Relaxed structures from a DFT study of interstitial H near the interface of orthorhombic Hf0.5Zr0.5O2(100) on amorphous SiO2

They can include metastable forms and reference structures, such as a clean host or a free molecule. Learned potentials proposed many of the starting structures, and made any amorphous part.

A periodic cell (HHf25O174Si37Zr25, charge -1), relaxed in r2SCAN:
262
Lattice="11.3069 0 0 0.0483 11.343 0 0 0 25.8547" pbc="T T T"
O 9.675 7.993 0.005
O 11.177 10.267 0.016
O 6.723 1.064 0.143
O 2.865 6.009 0.16
O 4.933 7.648 0.22
O 7.253 8.839 0.244
O 9.3 1.878 0.266
O 0.334 6.782 0.31
O 4.872 4.118 0.381
O 2.432 10.924 0.359
Zr 9.105 4.12 0.937
Zr 2.407 1.841 0.952
Hf 1.085 4.978 0.956
Hf 3.548 9.319 1.082
Zr 11.291 8.609 1.186
Hf 5.899 2.777 1.346
Zr 4.64 5.837 1.294
Zr 6.831 10.694 1.269
Hf 10.456 0.611 1.429
Hf 8.224 7.397 1.397
O 8.794 10.739 1.72
O 4.244 1.589 1.755
O 10.91 3.676 1.809
O 6.593 6.192 1.84
O 1.857 8.436 1.869
O 0.935 1.085 2.446
O 7.683 3.312 2.409
O 2.017 3.409 2.429
O 5.317 10.073 2.391
O 8.894 5.605 2.566
O 4.156 7.908 2.649
O 9.912 7.922 2.553
O 6.469 1.02 2.728
O 3.196 5.577 2.651
O 11.03 10.235 2.67
O 0.695 6.11 2.915
O 7.484 8.673 2.949
O 5.282 4.03 2.981
O 3.007 10.709 2.981
O 9.779 1.616 3.092
Zr 4.591 0.502 3.614
Zr 0.256 2.851 3.617
Zr 7.061 5.109 3.646
Zr 2.424 7.322 3.623
Zr 9.269 9.696 3.724
Hf 7.94 1.809 4.014
Hf 3.427 4.076 4.018
Hf 10.306 6.298 4.012
Hf 5.655 8.579 3.955
Hf 1.256 10.88 3.97
O 3.491 1.987 4.426
O 5.825 6.521 4.445
O 10.328 4.236 4.497
O 1.243 8.794 4.477
O 8.078 11.097 4.495
O 0.502 1.279 5.018
O 7.289 3.552 5.046
O 9.569 8.091 5.047
O 5.066 10.329 5.006
O 2.748 5.806 5.11
O 1.677 3.55 5.224
O 8.474 5.823 5.205
O 3.943 8.065 5.242
O 6.175 1.292 5.323
O 10.72 10.382 5.255
O 9.165 2.01 5.734
O 4.681 4.247 5.701
O 0.19 6.522 5.697
O 6.963 8.802 5.654
O 2.493 11.085 5.66
Zr 2.308 1.797 6.287
Zr 9.101 4.074 6.3
Zr 4.572 6.336 6.29
Zr 0.077 8.636 6.274
Zr 6.847 10.893 6.296
Hf 10.371 0.637 6.613
Hf 8.127 7.423 6.585
Hf 3.658 9.674 6.589
Hf 5.847 2.867 6.677
Hf 1.367 5.135 6.659
O 10.943 3.978 7.149
O 6.434 6.221 7.09
O 1.932 8.548 7.107
O 8.692 10.823 7.125
O 4.124 1.752 7.171
O 0.837 1.136 7.597
O 9.902 7.952 7.629
O 5.406 10.216 7.627
O 7.622 3.424 7.715
O 3.137 5.672 7.676
O 8.781 5.688 7.832
O 11.056 10.228 7.82
O 1.98 3.411 7.936
O 4.283 7.976 7.854
O 6.482 1.173 7.979
O 0.751 6.277 8.331
O 7.53 8.551 8.302
O 3.055 10.834 8.262
O 9.755 1.749 8.389
O 5.227 3.96 8.42
Zr 6.947 5.202 8.912
Zr 2.508 7.438 8.878
Zr 9.218 9.764 8.888
Zr 4.691 0.636 9.008
Zr 0.173 2.904 8.964
Hf 1.256 10.841 9.148
Hf 10.21 6.436 9.175
Hf 5.735 8.704 9.264
Hf 7.931 1.894 9.357
Hf 3.411 3.991 9.389
O 1.223 8.804 9.646
O 5.718 6.603 9.672
O 10.305 4.38 9.804
O 8.147 11.229 9.828
O 3.48 1.981 9.971
O 0.572 1.226 10.106
O 9.599 8.163 10.227
O 5.251 10.45 10.205
O 2.741 5.829 10.253
O 7.303 3.695 10.423
O 8.417 5.973 10.398
O 10.695 10.392 10.364
O 3.911 8.201 10.527
O 1.558 3.572 10.643
O 6.177 1.471 10.663
O 7.031 8.92 10.947
O 2.681 10.859 10.863
O 0.033 6.585 10.992
O 9.231 2.202 11.094
O 4.666 4.299 11.066
Zr 4.488 6.405 11.433
Zr 9.054 4.265 11.485
Zr 0.106 8.691 11.454
Zr 2.064 1.44 11.628
Hf 10.259 0.486 11.749
Zr 6.804 10.971 11.677
Hf 1.269 5.312 11.842
Hf 8.25 7.55 11.827
H 0.923 0.002 11.912
Hf 5.918 3.05 12.133
O 6.406 6.37 12.162
Hf 3.42 9.521 12.241
O 1.824 8.316 12.257
O 10.866 4.141 12.549
O 8.544 11.201 12.463
O 0.205 1.703 12.823
O 3.029 5.886 12.832
O 9.909 8.133 12.904
O 3.451 1.04 13.039
O 8.78 5.81 12.998
O 10.889 10.314 13.057
O 5.171 10.421 13.088
O 6.096 1.288 13.178
O 4.652 7.778 13.163
O 1.919 3.428 13.314
O 7.474 3.803 13.264
Si 0.301 3.117 13.537
O 7.314 8.304 13.527
O 4.575 3.474 13.615
Si 6.13 7.255 13.566
Si 4.792 0.525 13.799
O 0.835 5.915 13.801
Si 10.303 9.215 14.069
O 2.68 9.922 14.105
Si 7.828 5.164 14.158
Si 2.318 6.198 14.329
Si 3.201 3.594 14.407
O 6.506 6.045 14.627
O 0.299 8.704 14.868
O 11.12 2.941 15.023
Si 1.882 8.995 15.137
O 2.965 4.984 15.196
O 2.582 7.527 15.185
O 9.16 9.541 15.164
O 4.746 0.694 15.435
O 2.865 2.433 15.5
O 8.713 5.014 15.508
O 0.365 0.383 15.964
Si 11.098 1.864 16.228
Si 4.094 1.864 16.377
O 9.566 7.357 16.54
O 9.53 1.666 16.588
O 5.064 3.174 16.567
Si 9.232 8.943 16.674
O 1.809 9.643 16.65
Si 9.418 5.767 16.767
O 10.802 5.002 17.126
Si 0.563 10.561 17.114
O 0.567 2.626 17.426
O 7.498 3.102 17.359
O 10.469 9.743 17.382
O 7.811 9.144 17.479
Si 6.034 3.594 17.787
O 3.655 1.428 17.886
Si 8.704 2.186 17.869
O 8.612 5.568 18.14
Si 11.081 3.806 18.196
O 6.076 5.168 18.205
O 0.823 0.017 18.494
O 8.097 0.912 18.645
O 9.723 3.087 18.765
Si 7.088 8.916 18.937
Si 7.33 5.814 19.048
O 5.564 2.739 19.077
O 5.47 9.057 19.197
Si 4.238 1.856 19.354
O 0.663 4.322 19.41
O 7.324 7.385 19.358
O 1.279 6.907 19.702
O 7.787 9.971 19.946
Si 8.452 0.074 19.976
Si 0.324 10.964 19.959
O 4.68 0.527 20.137
O 0.561 9.385 20.051
O 10.075 11.252 20.104
O 3.29 2.676 20.403
Si 1.169 5.452 20.407
O 3.084 8.737 20.419
O 7.481 5.057 20.461
Si 1.546 8.25 20.575
Si 4.69 8.793 20.618
O 2.641 5.122 20.95
O 1.005 0.447 21.123
O 7.979 0.937 21.233
O 5.084 4.371 21.218
Si 3.572 3.918 21.445
O 5.189 7.438 21.356
Si 4.681 0.161 21.72
Si 6.582 4.621 21.728
O 0.179 5.546 21.686
O 5.069 9.937 21.706
O 1.058 7.971 22.1
O 7.21 3.264 22.31
O 3.26 0.418 22.382
Si 7.236 1.665 22.433
O 5.747 1.055 22.54
Si 1.688 0.663 22.557
Si 0.448 6.653 22.845
O 6.497 5.778 22.859
Si 5.457 7.024 22.905
O 3.379 3.677 23.039
O 1.393 2.147 23.135
O 4.08 6.677 23.654
O 10.391 6.799 23.686
O 6.16 8.231 23.746
O 1.21 10.931 23.66
O 8.092 1.374 23.778
O 1.612 6.229 23.86
Si 2.501 2.855 24.134
Si 2.823 6.957 24.676
O 3.297 1.727 24.953
O 2.654 8.487 25.157
Si 7.922 1.898 25.275
Si 10.183 6.449 25.273
Si 5.866 8.681 25.255
Si 1.126 11.103 25.252
O 1.864 3.589 25.483
O 10.681 4.802 25.512
O 7.432 3.404 25.617
O 5.196 10.108 25.628
O 0.579 1.23 25.77
O 8.633 5.901 25.803

A periodic cell (HHf25O174Si37Zr25, charge -1), relaxed in r2SCAN:
262
Lattice="11.3069 0 0 0.0483 11.343 0 0 0 25.8547" pbc="T T T"
O 9.675 7.977 0.009
O 11.183 10.249 0.041
O 6.723 1.049 0.164
O 2.865 5.99 0.167
O 4.928 7.634 0.24
O 9.3 1.863 0.286
O 0.338 6.77 0.306
O 7.25 8.826 0.259
O 4.872 4.107 0.397
O 2.437 10.908 0.378
Zr 2.401 1.83 0.967
Zr 9.103 4.107 0.955
Hf 1.079 4.963 0.966
Hf 3.546 9.299 1.097
Zr 11.289 8.585 1.202
Zr 4.631 5.821 1.315
Zr 6.836 10.681 1.292
Hf 5.893 2.766 1.366
Hf 8.22 7.387 1.409
Hf 10.456 0.592 1.454
O 8.796 10.722 1.74
O 4.242 1.572 1.767
O 10.91 3.664 1.821
O 6.58 6.194 1.862
O 1.852 8.427 1.892
O 7.674 3.302 2.428
O 2.02 3.397 2.432
O 5.31 10.061 2.405
O 0.937 1.063 2.467
O 8.879 5.591 2.571
O 9.905 7.905 2.562
O 6.471 1.001 2.749
O 3.184 5.573 2.675
O 4.149 7.898 2.677
O 11.027 10.212 2.704
O 0.688 6.098 2.913
O 5.272 4.034 2.994
O 7.483 8.662 2.972
O 3.001 10.689 3.016
O 9.783 1.602 3.108
Zr 4.579 0.492 3.622
Zr 0.258 2.838 3.632
Zr 7.048 5.106 3.657
Zr 2.413 7.311 3.652
Zr 9.287 9.66 3.772
Hf 7.947 1.801 4.027
Hf 3.404 4.088 4.048
Hf 10.3 6.271 4.015
Hf 5.649 8.581 3.971
Hf 1.243 10.839 4.012
O 3.51 2.002 4.434
O 10.284 4.205 4.486
O 5.814 6.525 4.481
O 1.225 8.745 4.524
O 8.114 11.09 4.528
O 0.506 1.254 5.029
O 5.091 10.343 5.027
O 7.29 3.549 5.06
O 9.577 8.047 5.063
O 1.655 3.563 5.214
O 2.756 5.818 5.164
O 8.45 5.814 5.215
O 6.212 1.297 5.329
O 3.952 8.095 5.28
O 10.735 10.329 5.324
O 4.678 4.252 5.722
O 0.186 6.444 5.683
O 6.972 8.822 5.668
O 2.518 11.076 5.674
O 9.162 1.998 5.76
Zr 2.33 1.783 6.267
Zr 9.085 4.067 6.296
Zr 4.55 6.349 6.301
Zr 6.865 10.909 6.301
Zr 0.109 8.507 6.371
Hf 10.37 0.611 6.626
Hf 8.094 7.422 6.587
Hf 3.695 9.725 6.625
Hf 5.847 2.874 6.675
Hf 1.329 5.097 6.787
O 4.212 1.637 7.12
O 10.954 3.929 7.118
O 6.415 6.224 7.112
O 1.981 8.693 7.133
O 8.678 10.845 7.191
O 0.82 1.102 7.59
O 9.791 7.998 7.636
O 7.607 3.453 7.724
O 5.437 10.248 7.682
O 2.19 3.188 7.821
O 3.114 5.678 7.758
O 8.788 5.687 7.839
O 4.291 8 7.874
O 11.028 10.198 7.876
O 6.563 1.175 7.998
O 0.664 6.722 8.131
O 7.488 8.568 8.34
O 9.772 1.79 8.428
O 5.203 3.955 8.425
O 3.084 10.859 8.389
H 1.066 4.729 8.771
Zr 0.255 2.961 8.928
Zr 6.918 5.235 8.921
Zr 2.508 7.52 8.883
Zr 9.204 9.757 8.904
Zr 4.76 0.684 8.976
Hf 1.221 10.883 9.145
Hf 10.203 6.453 9.175
Hf 3.352 4.096 9.345
Hf 5.705 8.741 9.309
Hf 7.965 1.96 9.354
O 5.681 6.635 9.692
O 1.26 8.854 9.699
O 10.266 4.386 9.827
O 3.553 1.993 10.015
O 8.29 11.313 9.995
O 0.661 1.266 10.118
O 9.626 8.177 10.239
O 2.696 5.907 10.281
O 5.174 10.503 10.275
O 7.292 3.738 10.422
O 8.393 6.027 10.405
O 10.714 10.423 10.386
O 3.905 8.26 10.578
O 6.197 1.496 10.654
O 1.657 3.553 10.696
O 4.642 4.346 11.045
O 0.042 6.581 10.973
O 7.044 8.991 10.954
O 9.149 2.24 11.181
O 2.275 10.873 11.152
Zr 2.201 1.581 11.535
Zr 9.04 4.314 11.495
Zr 4.449 6.444 11.46
Zr 0.155 8.713 11.453
Hf 9.997 0.452 11.686
Zr 6.755 11.013 11.696
Hf 8.243 7.596 11.845
Hf 1.241 5.302 11.86
Hf 5.893 3.087 12.099
O 6.388 6.423 12.168
O 1.837 8.271 12.328
Hf 3.365 9.553 12.33
O 10.87 4.031 12.521
O 0.272 1.512 12.63
O 8.48 11.141 12.625
O 3.009 5.84 12.86
O 9.904 8.217 12.892
O 3.478 1.016 13.012
O 8.784 5.846 13.011
O 10.99 10.369 12.969
O 5.186 10.423 13.12
O 6.093 1.315 13.16
O 7.432 3.851 13.242
O 4.619 7.785 13.213
O 1.889 3.309 13.305
Si 0.277 2.907 13.419
O 7.302 8.328 13.548
O 4.528 3.46 13.591
Si 6.112 7.285 13.584
Si 4.811 0.54 13.808
O 0.792 5.899 13.785
Si 10.342 9.315 14.028
Si 7.807 5.19 14.153
O 2.713 9.901 14.208
Si 2.27 6.158 14.341
Si 3.16 3.542 14.404
O 6.492 6.068 14.635
O 0.302 8.755 14.85
O 11.024 2.717 14.878
O 9.203 9.626 15.141
O 2.877 4.918 15.201
O 2.53 7.472 15.223
Si 1.877 8.961 15.198
O 4.777 0.698 15.44
O 2.862 2.38 15.502
O 8.685 4.998 15.5
O 0.354 0.305 15.977
Si 11.061 1.784 16.192
Si 4.102 1.852 16.386
O 9.515 7.367 16.463
O 9.509 1.591 16.604
O 5.055 3.175 16.566
Si 9.212 8.959 16.631
Si 9.404 5.778 16.733
O 1.785 9.573 16.723
O 10.802 5.022 17.061
Si 0.54 10.512 17.153
O 0.549 2.64 17.312
O 7.499 3.085 17.349
O 7.784 9.153 17.434
O 10.443 9.701 17.406
Si 6.038 3.59 17.779
O 3.671 1.411 17.895
Si 8.705 2.174 17.871
Si 11.091 3.817 18.122
O 8.633 5.576 18.126
O 6.092 5.165 18.182
O 0.787 0.015 18.508
O 8.094 0.934 18.691
O 9.745 3.097 18.717
Si 7.077 8.915 18.903
Si 7.341 5.813 19.03
O 5.568 2.744 19.074
O 5.462 9.05 19.191
O 0.68 4.33 19.337
O 7.324 7.386 19.32
Si 4.254 1.848 19.362
O 1.291 6.9 19.694
O 7.784 9.958 19.916
Si 8.444 0.059 19.997
Si 0.314 10.951 19.983
O 4.707 0.526 20.148
O 0.574 9.375 20.055
O 10.064 11.227 20.136
O 3.297 2.658 20.409
O 7.477 5.062 20.447
Si 1.17 5.434 20.378
O 3.091 8.725 20.437
Si 1.553 8.235 20.58
Si 4.699 8.786 20.623
O 2.635 5.096 20.934
O 0.995 0.435 21.143
O 5.082 4.365 21.219
O 7.961 0.884 21.272
Si 3.571 3.905 21.448
O 5.203 7.433 21.363
Si 4.687 0.154 21.731
Si 6.584 4.615 21.717
O 0.181 5.522 21.662
O 5.087 9.931 21.707
O 1.052 7.945 22.098
O 7.218 3.252 22.282
O 3.257 0.393 22.379
Si 7.229 1.656 22.45
Si 1.688 0.644 22.575
O 5.733 1.06 22.565
Si 0.448 6.619 22.837
O 6.502 5.764 22.856
Si 5.461 7.011 22.913
O 3.375 3.665 23.042
O 1.396 2.13 23.147
O 4.082 6.663 23.66
O 10.392 6.763 23.684
O 1.215 10.914 23.68
O 8.086 1.38 23.795
O 6.159 8.213 23.764
O 1.616 6.204 23.853
Si 2.502 2.842 24.145
Si 2.82 6.936 24.681
O 3.298 1.716 24.964
O 2.65 8.465 25.169
Si 7.92 1.886 25.299
Si 10.18 6.433 25.278
Si 5.862 8.667 25.273
Si 1.13 11.086 25.273
O 1.86 3.576 25.489
O 10.675 4.787 25.526
O 7.429 3.391 25.64
O 5.192 10.093 25.644
O 0.579 1.212 25.788
O 8.628 5.888 25.815

A periodic cell (HHf25O174Si37Zr25, charge -1), relaxed in r2SCAN:
262
Lattice="11.3069 0 0 0.0483 11.343 0 0 0 25.8547" pbc="T T T"
O 9.68 7.989 -0.001
O 11.185 10.263 0.021
O 6.729 1.06 0.157
O 2.875 6.002 0.158
O 4.936 7.649 0.228
O 7.257 8.837 0.239
O 9.307 1.877 0.277
O 0.343 6.783 0.302
O 4.88 4.112 0.382
O 2.443 10.916 0.365
Zr 9.11 4.12 0.944
Zr 2.416 1.838 0.953
Hf 1.093 4.978 0.955
Hf 3.551 9.304 1.078
Zr 11.29 8.604 1.187
Zr 4.643 5.83 1.293
Zr 6.832 10.685 1.28
Hf 10.464 0.607 1.435
Hf 5.905 2.774 1.353
Hf 8.223 7.398 1.394
O 8.797 10.736 1.729
O 4.25 1.59 1.765
O 10.915 3.677 1.812
O 6.594 6.196 1.842
O 1.858 8.437 1.863
O 0.939 1.084 2.449
O 7.686 3.312 2.418
O 2.025 3.403 2.427
O 5.314 10.072 2.402
O 3.19 5.575 2.637
O 8.89 5.606 2.565
O 9.905 7.926 2.554
O 6.478 1.014 2.739
O 4.149 7.913 2.669
O 11.035 10.234 2.678
O 0.69 6.12 2.899
O 5.287 4.038 2.978
O 7.478 8.681 2.952
O 3.01 10.716 3.004
O 9.783 1.613 3.099
Zr 4.598 0.497 3.625
Zr 0.26 2.85 3.616
Zr 2.411 7.323 3.624
Zr 7.059 5.122 3.652
Zr 9.27 9.697 3.73
Hf 7.946 1.814 4.019
Hf 3.436 4.079 4.009
Hf 10.299 6.304 4.005
Hf 5.649 8.584 3.975
Hf 1.26 10.881 3.983
O 3.504 1.985 4.439
O 10.333 4.243 4.494
O 5.825 6.531 4.45
O 1.247 8.804 4.478
O 8.091 11.101 4.52
O 0.505 1.28 5.021
O 5.062 10.335 5.036
O 7.295 3.562 5.05
O 2.76 5.807 5.085
O 9.565 8.095 5.056
O 1.686 3.542 5.203
O 8.473 5.836 5.212
O 6.183 1.297 5.327
O 3.951 8.077 5.281
O 10.715 10.384 5.266
O 0.21 6.54 5.648
O 9.158 2.016 5.746
O 4.695 4.255 5.694
O 6.968 8.814 5.671
O 2.487 11.083 5.699
Zr 2.326 1.8 6.284
Zr 9.11 4.094 6.307
Zr 4.562 6.347 6.314
Zr 0.075 8.634 6.282
Zr 6.848 10.893 6.3
Hf 10.359 0.64 6.612
Hf 1.364 5.134 6.614
Hf 8.13 7.434 6.611
Hf 3.641 9.664 6.646
Hf 5.874 2.89 6.662
O 10.954 3.963 7.128
O 6.435 6.255 7.102
O 1.913 8.567 7.11
O 4.155 1.769 7.179
O 8.679 10.828 7.174
O 0.822 1.156 7.582
O 3.119 5.654 7.627
O 7.638 3.448 7.722
O 9.895 7.974 7.664
O 5.411 10.225 7.676
O 8.81 5.702 7.841
O 11.035 10.247 7.825
O 1.996 3.396 7.919
O 4.223 7.987 7.924
O 6.541 1.17 7.975
O 0.704 6.289 8.207
O 7.511 8.564 8.343
O 3.075 10.894 8.335
O 9.768 1.772 8.409
O 5.257 3.982 8.397
Zr 0.188 2.916 8.948
Zr 6.957 5.249 8.929
Zr 2.376 7.402 8.946
Zr 9.214 9.747 8.901
Zr 4.765 0.644 8.971
Hf 1.23 10.932 9.117
Hf 10.228 6.439 9.246
Hf 3.451 4.026 9.322
Hf 5.677 8.691 9.321
Hf 7.949 1.966 9.373
O 1.308 8.965 9.613
O 5.698 6.625 9.69
O 10.384 4.41 9.827
O 3.528 1.966 9.975
O 8.281 11.3 9.97
O 0.625 1.278 10.126
O 2.868 5.785 10.137
O 9.673 8.16 10.286
O 5.132 10.467 10.287
O 10.709 10.452 10.341
O 7.319 3.737 10.426
O 8.351 6.033 10.378
O 6.194 1.475 10.633
O 1.598 3.582 10.633
O 0.588 6.845 10.614
O 3.88 8.212 10.613
O 4.677 4.268 11.047
O 7.055 8.972 10.953
O 9.197 2.253 11.12
O 2.264 10.904 11.127
Zr 0.213 8.793 11.406
Zr 2.196 1.604 11.53
Zr 4.421 6.382 11.456
Zr 9.065 4.373 11.575
H 10.32 5.838 11.616
Hf 9.995 0.464 11.667
Zr 6.76 10.977 11.691
Hf 0.962 5.285 11.792
Hf 8.265 7.57 11.877
Hf 5.928 3.071 12.11
O 6.364 6.387 12.169
Hf 3.398 9.575 12.309
O 1.825 8.411 12.401
O 0.301 1.435 12.644
O 10.817 3.891 12.614
O 8.47 11.17 12.61
O 2.827 5.85 12.705
O 9.965 8.19 12.873
O 10.953 10.381 12.949
O 3.507 1.004 12.969
O 8.702 5.877 13.109
O 5.219 10.408 13.131
O 6.106 1.304 13.154
O 4.581 7.736 13.211
O 1.891 3.243 13.276
O 7.448 3.832 13.273
Si 0.302 2.804 13.468
O 7.275 8.303 13.543
O 4.537 3.478 13.581
Si 6.082 7.256 13.575
O 0.664 5.937 13.718
Si 4.823 0.529 13.802
Si 10.365 9.3 14.012
Si 7.744 5.172 14.215
Si 2.173 6.171 14.217
O 2.804 9.937 14.23
Si 3.152 3.551 14.362
O 6.423 6.051 14.659
O 0.339 8.82 14.849
O 11.087 2.638 14.938
O 2.803 4.944 15.084
O 2.501 7.454 15.121
O 9.222 9.581 15.135
Si 1.929 8.971 15.16
O 4.785 0.723 15.428
O 2.875 2.416 15.496
O 8.621 4.97 15.559
O 0.398 0.25 16.011
Si 11.094 1.713 16.253
Si 4.118 1.883 16.37
O 9.551 7.325 16.452
O 9.534 1.524 16.646
O 5.072 3.205 16.554
Si 9.253 8.917 16.626
Si 9.414 5.744 16.748
O 1.853 9.513 16.717
O 10.8 4.947 17.038
Si 0.603 10.434 17.16
O 7.516 3.071 17.323
O 0.56 2.576 17.384
O 7.833 9.12 17.445
O 10.495 9.639 17.407
Si 6.066 3.6 17.764
O 3.689 1.436 17.877
Si 8.698 2.147 17.875
Si 11.083 3.777 18.139
O 6.143 5.173 18.172
O 8.691 5.582 18.175
O 0.924 11.266 18.519
O 8.03 0.937 18.697
O 9.731 3.069 18.733
Si 7.105 8.902 18.907
Si 7.378 5.81 19.047
O 5.583 2.767 19.063
O 5.484 9.042 19.174
Si 4.272 1.865 19.344
O 0.659 4.328 19.346
O 7.344 7.38 19.351
O 1.271 6.902 19.692
O 7.8 9.952 19.925
Si 8.445 0.061 19.983
Si 0.321 10.939 19.979
O 10.074 11.268 20.033
O 4.728 0.541 20.127
O 0.526 9.362 20.141
O 3.309 2.667 20.393
Si 1.16 5.435 20.375
O 3.087 8.729 20.388
O 7.495 5.048 20.459
Si 1.555 8.229 20.585
Si 4.696 8.783 20.593
O 2.631 5.1 20.922
O 0.969 0.452 21.141
O 5.083 4.38 21.209
O 8.004 0.875 21.283
O 5.188 7.433 21.347
Si 3.574 3.913 21.433
Si 4.689 0.156 21.705
Si 6.585 4.611 21.718
O 0.181 5.518 21.666
O 5.067 9.93 21.681
O 1.119 7.916 22.117
O 3.257 0.414 22.344
O 7.204 3.242 22.285
Si 7.239 1.645 22.443
Si 1.689 0.659 22.558
O 5.749 1.035 22.55
O 6.502 5.77 22.849
Si 0.465 6.607 22.841
Si 5.458 7.016 22.895
O 3.383 3.672 23.028
O 1.4 2.142 23.14
O 4.082 6.664 23.647
O 10.407 6.777 23.678
O 6.155 8.223 23.743
O 1.23 10.925 23.666
O 8.094 1.379 23.793
O 1.618 6.175 23.868
Si 2.511 2.852 24.133
Si 2.823 6.938 24.667
O 3.307 1.723 24.951
O 2.658 8.471 25.147
Si 7.927 1.896 25.29
Si 10.19 6.445 25.27
Si 5.867 8.678 25.253
Si 1.137 11.098 25.257
O 1.874 3.583 25.484
O 10.685 4.799 25.518
O 7.436 3.401 25.629
O 5.199 10.105 25.632
O 0.588 1.223 25.773
O 8.637 5.899 25.803
